Calculated properties

We ran r²SCAN+rVV10 with HSE06 band edges on the selenium vacancy in orthorhombic CsAsSe2 (space group Pbca) (8c position, (x, y, z) = (0.14, 0.03, 0.42), growth chemical potentials minimizing the defect's E_form) (remark: further charges may be stable) and found that its formation energy with Fermi level in mid gap is 1.14 eV.

When the silver vacancy in chalcopyrite AgGaSe2 (in the growth limit that most favours this defect) is calculated with r²SCAN+rVV10 with HSE06 band edges, the formation energy with Fermi level in mid gap is -0.03 eV.

We ran r²SCAN with HSE06 band edges on chromium in an interstitial position in diamond-cubic Ge (in the growth limit that most favours this defect) (remark: further charges may be stable) and found that its formation energy with Fermi level in mid gap is 2.18 eV.

We ran r²SCAN with HSE06 band edges on carbon at the nitrogen position in triclinic Sr5Mo2N7 (space group P-1) (Wyckoff 2i, x = 0.03, y = 0.55, z = 0.82, growth conditions giving the defect its lowest formation energy) and found that its formation energy with Fermi level in mid gap is 0.94 eV.